Calculated properties

DFT-LDA predicts that NiClI (No. 160) (under an applied pressure of 1 GPa) (remark: without LO-TO splitting) has a highest optical phonon frequency at Γ of 237 1/cm. PET-OMat-S (machine-learned potential) gives RuCo3Si8 (No. 65) (remark: without LO-TO splitting) a highest optical phonon frequency at Γ of 346 1/cm.